Computed values

crystal  space group  functional  reflectivity difference ΔR between polarisations at λ = 633 nm [points]  imaginary part of the interband dielectric function averaged over 800–2500 nm  average C_abs/V of a small sphere in water (λ = 700–1350 nm) [μm² per μm³]  average C_abs/V of a small sphere in water (λ = 400–700 nm) [μm² per μm³]
Bi5S7  C2/m  r2SCAN+rVV10  6  8.7  5.0  5.2
Ni2InO4  Fd-3m  DFT (r2SCAN)  0  4.3  13.6  9.4